Simulation summary

hybrid DFT (HSE06) run on Ag₂ZnF₈ (P2₁/c, monoclinic) finished: calculated least direct gap = 2.98 eV, calculated band gap with spin-orbit coupling = 2.92 eV
DFT (r2SCAN) run on Rh₇Al₃ (C2/m, monoclinic) finished: interband ε2 (3 eV) = 14, interband ε2 (5 eV) = 5.2
r2SCAN+rVV10 run on K₂Sc₂SnS₆ (C2/m, monoclinic) finished: electron density of states mass = 1.9 m_e, effective density of conduction states at 300 K = 6.3e+19 per cm³, distance to the next conduction band = 1.25 eV, hole mass = 1.1 m_e, hole density of states mass = 2.5 m_e, effective density of valence states at 300 K = 1e+20 per cm³
DFT (r2SCAN) run on SrHfAs2 (R-3m) finished: field gradient Vzz (Sr) = -1.63 ×10²¹ V/m², field gradient's asymmetry (Sr) = 0.00, quadrupole coupling size (Sr) = 12.0 MHz, highest NQR line (Sr) = 2.00 MHz, field gradient Vzz (Hf) = -3.86 ×10²¹ V/m², field gradient's asymmetry (Hf) = 0.00